r2SCAN, of the electrons alone predicts that Cl2NbS2 [C2/m] has a linear birefringence of 0.417 and a refractive index n of 2.268.